First-principles data

* Zr6AuTe2 [P-62m]: DFT (r2SCAN) R(450 nm) 48 %, R(550 nm) 55 %, R(633 nm) 56 %, R(650 nm) 56 %
* Sn3AuK [No. 107]: DFT (r2SCAN) R(450 nm) 52 %, R(550 nm) 48 %, R(633 nm) 50 %, R(650 nm) 51 %
* ZnPt2Hf [No. 59]: DFT (r2SCAN) R(450 nm) 48 %, R(550 nm) 52 %, R(633 nm) 55 %, R(650 nm) 55 %
* fluorite-type scandium(II) hydride: DFT (r2SCAN) R(450 nm) 37 %, R(550 nm) 36 %, R(633 nm) 33 %, R(650 nm) 32 %
* BaAg5Ga7 [Imm2]: DFT (r2SCAN) R(450 nm) 68 %, R(550 nm) 69 %, R(633 nm) 70 %, R(650 nm) 70 %
* Pt3ScSr2As4 [No. 115]: DFT (r2SCAN) R(450 nm) 38 %, R(550 nm) 39 %, R(633 nm) 36 %, R(650 nm) 36 %
* Rh2FeNb [No. 123]: DFT (r2SCAN) R(450 nm) 63 %, R(550 nm) 66 %, R(633 nm) 64 %, R(650 nm) 63 %
* Zn7Cu5Sc [No. 44]: DFT (r2SCAN) R(450 nm) 50 %, R(550 nm) 66 %, R(633 nm) 75 %, R(650 nm) 76 %